DFT results

Ag2ZrF6 in P21/c by r²SCAN → first-neighbor distance r(Zr–F) 2.01 Å, first-neighbor distance r(Ag–F) 2.38 Å
Ca1 Ir2 Zn3 in Cmcm, orthorhombic by r²SCAN → first-neighbor distance r(Ir–Zn) 2.50 Å, first-neighbor distance r(Ca–Zn) 2.98 Å
Tl2MnSnTe4 in I-42m by r2SCAN+rVV10 → first-neighbor distance r(Mn–Te) 2.77 Å, first-neighbor distance r(Sn–Te) 2.78 Å, first-neighbor distance r(Tl–Tl) 3.53 Å
Pd2VSe6 in C2/m by r2SCAN+rVV10 → first-neighbor distance r(Pd–Se) 2.50 Å, first-neighbor distance r(V–Se) 2.53 Å
Ca3UHf2N6 in C2/m by r²SCAN → first-neighbor distance r(Hf–N) 2.26 Å, first-neighbor distance r(U–N) 2.28 Å, first-neighbor distance r(Ca–N) 2.49 Å
In6 La1 Y5 in Immm, orthorhombic by r²SCAN → first-neighbor distance r(Y–In) 3.21 Å, first-neighbor distance r(La–In) 3.36 Å
Cu3 In1 S4 in Pmn21, orthorhombic by r²SCAN → first-neighbor distance r(Cu–S) 2.25 Å, first-neighbor distance r(In–S) 2.48 Å
K2 La2 S6 U1 in C2/m, monoclinic by r2SCAN+rVV10 → first-neighbor distance r(U–S) 2.70 Å, first-neighbor distance r(La–S) 2.87 Å, first-neighbor distance r(K–S) 3.22 Å
Co1 Ni1 Pt14 in Amm2, orthorhombic by r²SCAN → first-neighbor distance r(Ni–Pt) 2.68 Å, first-neighbor distance r(Co–Pt) 2.69 Å, first-neighbor distance r(Pt–Pt) 2.71 Å
Ca2 Mg2 Zn1 in R-3m, rhombohedral by r²SCAN → first-neighbor distance r(Mg–Zn) 2.77 Å, first-neighbor distance r(Ca–Zn) 3.21 Å
Br5 Ce1 K1 in C2/c, monoclinic by r2SCAN+rVV10 → first-neighbor distance r(Ce–Br) 2.71 Å, first-neighbor distance r(K–Br) 3.28 Å
Al5 Pt3 Sr2 in Ibam, orthorhombic by r²SCAN → first-neighbor distance r(Pt–Al) 2.54 Å, first-neighbor distance r(Sr–Al) 3.19 Å